Calculated properties

| crystal | space group | system | method | remark | result |
|---|---|---|---|---|---|
| α-quartz silicon dioxide | #154 | complex of a C-on-Si substitution and a S-on-O substitution (CSi–SO), charge +1, spin 1/2, about C1 symmetry, nucleus: O with 2 Si at 1.61 Å, 2.88 Å from the atom with the most spin | HSE06 | - | smallest-magnitude principal value of the ¹⁷O hyperfine tensor -3.52 MHz; ¹⁷O A-tensor eigenvalue of intermediate magnitude -3.54 MHz; ¹⁷O principal hyperfine coupling constant (largest in magnitude) -19.5 MHz; core spin-polarisation contribution to A_iso(¹⁷O) 4.06 MHz |
| amorphous oxide with a metal composition of In:Ga:Zn = 2:1:3 | - | O atom (bonded to 1 In and 3 Zn; 2.82 Å from the defect) at an O vacancy (charge +2; the missing O was bonded to 1 In and 3 Zn; nearest metals Zn at 1.9 Å, Zn at 2.1 Å, In at 2.5 Å, Zn at 2.6 Å and Zn at 3.1 Å) | HSE06 on r2SCAN geometries | such values missed their lab check; a learned potential made the glass | ¹⁷O quadrupole coupling C_Q (eQV_zz/h) -1.73 MHz |
| ZrSSe-on-SnSe2 heterobilayer at a fractional upper-layer shift of 1/6 of the long unit-cell diagonal from the AbC CbA registry, ZrSSe ordered S-Zr-Se bottom to top | - | commensurate cell strained to a common lattice, A/B/C lettering from the lowest plane up, upper case for anions, AbC AcB at a shift of 1/3 | r2SCAN+rVV10 | not checked against measurements | stacking energy ΔE_stack relative to the AbC AcB registry 37.16 meV per unit cell; interlayer spacing d (between the facing atomic planes) 3.447 Å; ΔV (top vacuum − bottom vacuum) -135.3 mV |
| h-boron nitride | #194 | complex of a C-on-B substitution and a C-on-B substitution (CB–CB), at the measured lattice, charge +1, spin 1/2, about C2v symmetry, nucleus: B with 3 N at 1.42 to 1.52 Å, 2.49 Å from the atom with the most spin | HSE06 | in a test radical the isotropic part was over 25% off the all-electron value | ¹¹B Fermi contact term A_iso 1.90 MHz; A_dip(¹¹B) (A∥ = A_iso + 2A_dip) -0.31 MHz |
| amorphous In-Ga-O with In:Ga = 3:1 | - | In atom (neighbours O at 2.09, 2.14, 2.20, 2.28 and 2.51 Å; H at 1.86 Å; nearest metal In at 3.06 Å; 1.86 Å from the defect) at an O vacancy holding one H (charge +1; as H on metal; the missing O was bonded to 3 In and 1 Ga; nearest metals In at 2.0 Å, In at 2.4 Å, Ga at 2.5 Å, In at 2.6 Å and In at 2.8 Å) | HSE06 on r2SCAN geometries | such values missed their lab check, which had only other elements; a learned potential made the glass; includes a lasting rearrangement of the glass | ¹¹⁵In C_Q 243 MHz; EFG asymmetry parameter η 0.55 |
| BSG (Si30B8O72, B:Si = 4:15) | - | reaction B-O + H2 → B-H + H-O of one molecule with one B-O bond, B–O scission at a site chosen as representative, 1.37 Å bond, target B bound to 3 O, leaving-group O shared by 1 B and 1 Si with a bridging angle of 118° | r2SCAN on r2SCAN+rVV10 geometries | barely checked against measurements; the glass is a bond-switching model; probably about 0.2 eV too low, to judge by coupled cluster on molecules; the attacked bond doesn't fully break | TS energy (relative to the isolated molecule and bare glass) 2.18 eV; E_act with respect to the molecule's most favorable state next to the bond 1.54 eV |
| AlN(0001) with 0.75 ML OH and 0.25 ML H2O together capping every top Al atom | - | N atom (bonded to 2 C and Hf; accepting an H bond from O; one of 3 alike) of intact adsorbed Hf(NMe2)4, adsorbed at a surface density of 1.00 × 10¹⁴ per cm² | r2SCAN on r2SCAN+rVV10 geometries | the slab has an unscreened polarization field; the surface is metastable, as it has a lower form; at best metastable, as a reacted form is lower | Bader atomic charge q(N) in the electronic ground state -1.29 e; net Bader charge of the core-ionized nitrogen atom, core-hole charge included -1.20 e; adsorbate Bader electron gain in the core-hole state (overstates charge transfer) 0.13; spread of initial-state N 1s binding-energy shifts over like sites (maximum minus minimum) 0.29 eV |
| substitutional Cu on the Al site at the Σ7(321)[-111] symmetric tilt grain boundary in CsCl-type RuAl | - | 1.0 solutes per nm² of boundary | r2SCAN + Landauer transport | this method missed its lab check on pure metals' clean boundaries; may not be converged | increase in resistance-area product over the clean boundary -0.050 fΩ m²; specific resistance 1.07 fΩ m²; average probability of electron reflection 59.4 %; Landauer conductance divided by cross-sectional area 0.5549 ×10¹⁵ S/m² |
| hafnium monocarbide | #225 | Au-on-C substitution (AuC), chemical potentials bounded by the elemental phases or spontaneous vacancy formation, competing compounds not considered | PBEsol on r2SCAN geometries | not checked against measurements | defect formation energy of dissolved Au, Hf-rich chemical potentials, bulk Au reference 3.23 eV; defect formation energy of dissolved Au, C-rich chemical potentials, bulk Au reference 4.45 eV |
| magnesium aluminum oxide spinel | - | Co interstitial defect (Co_i) | r2SCAN | a lower state may be missing | number of unpaired electrons per defect of charge +4 1; number of unpaired electrons per defect of charge +3 0.0; number of unpaired electrons per defect of charge +2 3; number of unpaired electrons per defect of charge +1 2; number of unpaired electrons per defect of charge 0 1; number of unpaired electrons per defect of charge -1 0.0 |
| BaF2(s) | Fm-3m | etch reaction BaF2(s) + 2 C2H6(g) → Ba(C2H5)2(g) + 2 HF(g) | rev-vdW-DF2//r2SCAN+rVV10 | only r2SCAN+rVV10 has a lab check's verdict | overall reaction energy per atom removed 9.41 eV |
| Mn-on-W substitution at the tetragonal-WSi2(110)/3C-SiC(111) coincidence interface, Si-terminated on the SiC side | - | interfacial solute density of one atom per 0.71 nm², 4:9 surface cells in coincidence at 0.2°, SiC side strained by -1.7% and -2.5% | RPBE | the same calculation in r2SCAN missed its lab check; an idealized interface, with no sites tried inside the SiC | ΔW_sep per solute atom (Rice-Wang), solute on the WSi2 fracture surface, negative for embrittlement -0.10 eV |
| Hf(NMe2)4 adsorbed on fluorinated hexagonal La2O3(0001), with 15.0 F per nm² | - | coverage 0.83 per nm², intact | r2SCAN+rVV10 | one of several forms of this termination; the surface is metastable, as it has a lower form | shortest adsorbate–surface N–La distance 2.63 Å; shortest adsorbate–surface Hf–F distance 2.34 Å; largest Hf-N bond length change, adsorbed minus free molecule 0.117 Å; largest C-N bond length change, adsorbed minus free molecule 0.027 Å; largest C-H bond length change, adsorbed minus free molecule -0.011 Å |
| Ti-O bond breaking by HF2⁻(aq) in TiO2 modeled as a Ti(OH)F2-OTi(OH)3 cluster | - | 3 additional explicit waters, etchant concentration 1 mol/L, via initial coordination of the entering group to the metal | LC-ωPBE-D3(BJ)/SMD//B3LYP-D4 | this method missed its lab check; includes the metal's uptake of water; the metal may hold too few waters; forms with a further bridge, which can be much lower, were left out | G(INT3) − G(separated reactants) at 25 °C with the bond intact and a new non-water group bound to the metal -53.7 kJ/mol; ΔG(isolated reactants → Ti–O cleavage TS4) at 25 °C -14.6 kJ/mol; Gibbs free energy change from the separated reactants to the product complex at 25 °C -41.7 kJ/mol |
| SiH2I2 on Si-terminated PtSi(011) (cell axes b < a < c) pre-covered with 15.8 Si/nm² | - | surface cell area 1.58 nm² | rev-vdW-DF2 | this method missed its lab check on clean surfaces; the search may have missed a lower arrangement of the layer; it binds differently on the clean surface | adsorption energy penalty vs. the clean surface (positive = weaker binding) -0.05 eV |
| bare rutile SnO2(110) | - | ordered monolayer of the phosphonic acid C10H6F17O3P (R-PO(OH)2 → RPO3H* + H*, R = 1H,1H,2H,2H-perfluorodecyl, H* on a surface anion), 3.11 molecules per nm², 2 per cell | r2SCAN+rVV10 on rev-vdW-DF2 geometries | this kind of calculation missed its lab check; sensitive to the slab's thickness; such changes were mostly too negative; a proton has passed between the heads, so the equation gives their average form | work function change upon coating (vacuum level shift, no band bending) -0.20 eV |
| solution-phase (water) cleavage of Ge-H in cluster GeH(SiH3)2-H representing SiGe, by H2O aided by NH3 | - | direct mechanism with no adduct intermediate, 3 additional explicit waters, etchant concentration 1 mol/L | ωB97M-V/SMD//B3LYP-D4 | this method missed its lab check | electronic energy change on forming the reactant complex from the isolated reactants -23.1 kJ/mol; electronic energy of the transition state relative to the separated reactants (Ge-O forms, Ge-H breaks and H transfer) 104.7 kJ/mol; product complex (PC) electronic energy relative to infinitely separated reactants 2.2 kJ/mol |
| H-terminated Ge(111) (one H per surface Ge atom) | - | ordered monolayer of the alkyne C20H38 (Ge-H* + R-C≡CH → Ge-CH=CHR*, R = octadecyl), coverage 4.81 molecules nm⁻², 2 per surface cell | BEEF-vdW on rev-vdW-DF2 geometries | not checked against measurements | grafting energy per molecule from the vapour onto the ungrafted surface (favourable when negative) -2.94 eV |
| the gas-phase silylation Cu(dmap)2 + Si2H6 → Cu(SiH3)(dmap) + SiH3OCH(CH2N(CH3)2)(CH3) | - | dmap: 1-dimethylamino-2-propoxide | PBE0-D3(BJ)//ωB97X-D3(BJ) | not checked against measurements | activation enthalpy ΔH‡ at 298 K for the doublet pathway from isolated reactants 26.7 kJ/mol |
| reaction between adsorbed Al(N(CH3)2)3 and adsorbed NiCl2 yielding Al(N(CH3)2)3Cl and NiCl adsorbates on aluminum-terminated NiAl(100) | - | - | harmonic transition-state theory on r2SCAN+rVV10//rev-vdW-DF2 | the same calculation in rev-vdW-DF2 missed its lab check on barriers; close to its periodic image, so may depend on the cell's size | log10 of the forward rate coefficient in s⁻¹ per surface site at 200 °C, for unit coverages of the reactants 1.3; log10 of the forward rate coefficient in s⁻¹ per surface site at 300 °C, for unit coverages of the reactants 3.2; log10 of the forward rate coefficient in s⁻¹ per surface site at 400 °C, for unit coverages of the reactants 4.5; log10 kb (s⁻¹ per site, unit coverages) at 300 °C 6.4 |
| amorphous SiO2 with one OH group per six Si atoms (Si36O75H6 model) | - | reaction Si-O + H2S → Si-SH + H-O of one molecule with one Si-O bond, typical-bond average, N = 3 | r2SCAN on r2SCAN+rVV10 geometries | barely checked against measurements; the glass is a bond-switching model; probably about 0.2 eV too low, to judge by coupled cluster on molecules; at some sites the attacked bond doesn't fully break | TS energy (relative to the isolated molecule and bare glass) 2.57 eV; E_act with respect to the molecule's most favorable state next to the bond 2.38 eV |
| near-surface diffusion of atomic Si into the Ir(111) slab | - | 1.7 Si atoms/nm², from the most stable surface site to the most stable site 2.15–4.3 Å below the surface | BEEF-vdW on rescaled rev-vdW-DF2 geometries | not checked against measurements; the saddle leads to a state with a displaced host atom | overall electronic energy barrier (w/o ZPVE) 4.26 eV |
| diamond cubic Si | Fd-3m | Au on Si's site next to Sn on Si's site, net spin 1 μB at charge 0 and 0 μB at charge -1 | r2SCAN + one-dimensional multiphonon theory with HSE06 coupling | the carrier changes its orbital on the way; from an extrapolated curve; other routes probably dominate; such values missed their lab check badly, and real capture can be far faster | direct MPE hole capture cross section at room temperature (initial charge -1) 3.2e-20 cm² |
| amorphous Ga-Zn-O with Ga:Zn = 2:1 | - | Ga atom (bonded to 4 O; 3.72 Å from the defect) at an O vacancy holding one H (charge +1; as H on metal; the missing O was bonded to 2 Ga and 1 Zn; nearest metals Ga at 1.8 Å, Zn at 2.1 Å, Ga at 2.7 Å, Ga at 3.6 Å and Ga at 3.6 Å) | LAK on r2SCAN geometries | such values missed their lab check; a learned potential made the glass | NQCC C_Q for Ga-71 23.9 MHz |
| transition state 2 for aqueous-phase rupture of the Si–O bond by H₂O in a Si(OH)3-OSi(OSiH3)3 cluster representing SiO2 | - | 3 further explicit waters, in pure water, associative path; at this point: H transfer | B3LYP-D4/C-PCM | - | r(Si–O_leaving) 1.775 Å; imaginary frequency magnitude 351 cm^-1 |
| θ-aluminum oxide | #12 | Si-on-Al substitution (SiAl), charge 0, spin 1/2, on the Al site with 4 O at a mean 1.77 Å, about C1 symmetry, nucleus: O with 1 Si at 1.70 Å and 2 Al at 1.82 to 1.83 Å, 1.7 Å from the atom with the most spin | HSE06 | this charge is never the stable one | atomic p spin population ρp (PAW sphere) 0.064 electrons |
| the gas-phase dissociative electron attachment e⁻ + AsMe2(OSiMe3) → AsMe(OSiMe3)⁻ + CH3 | - | - | CCSD(T)//ωB97X-D3(BJ) | not checked against measurements | thermodynamic energy threshold E_thr at 0 K 1.77 eV |
| amorphous In-Zn-O with In:Zn = 1:2 | - | O atom (bonded to 2 In and 2 Zn at 1.99 to 2.16 Å) (the lower in coupling of 2 such), melt-quench model no. 3, without defects | LAK on r2SCAN geometries | such values missed their lab check; a learned potential made the glass | ¹⁷O quadrupole coupling C_Q (eQV_zz/h) 1.24 MHz |
| L1₂ Al3Sc Σ3 (112)[1-10] symmetric tilt grain boundary with Mn replacing Sc | - | 1.22 solutes per nm² of boundary | r2SCAN + Landauer transport | this method missed its lab check on pure metals' clean boundaries; what a magnetic solute adds depends strongly on the functional; may not be converged | spin-up RA product 4.06 fΩ m²; RA of the spin-down channel alone 3.62 fΩ m² |
| an O vacancy near the interface of Al2O3 on In0.5Ga0.5As(110) | - | 4.2 Å into the amorphous Al2O3 from interface 2, the lower (110) face of In0.5Ga0.5As against Al2O3, at a site bonded to 3 Al | HSE06 | one site in one model; one charge is only metastable; includes a wider rearrangement of the stack; a lower structure may be missing; this method missed its lab check | trap energy ET − EV for the +2/0 transition, with respect to the a-Al2O3 valence band 4.15 eV; EC − Et (+2/0, a-Al2O3) 1.29 eV |
| amorphous Ga-Zn oxide (Ga:Zn = 1:5) | - | Zn atom (bonded to 4 O; 3.42 Å from the defect) at an O vacancy holding two H (charge +2; as one H on metal and a hydroxyl; the missing O was bonded to 2 Ga and 1 Zn; nearest metals Ga at 1.7 Å, Zn at 2.0 Å, Ga at 2.9 Å, Zn at 3.0 Å and Ga at 3.3 Å) | LAK on r2SCAN geometries | such values missed their lab check; a learned potential made the glass; the sign means little, as η is near 1 | C_Q (e²qQ/h) of ⁶⁷Zn 21.7 MHz |
| AlAs (F-43m) with Si replacing 3.12% of the As atoms (6.8×10²⁰ cm⁻³) | - | periodic dopants in charge state q = 0, undoped lattice parameters from r2SCAN, w/o SOC | TASK on r2SCAN geometries | not checked against measurements | free-hole-to-acceptor ratio p/NA 1 |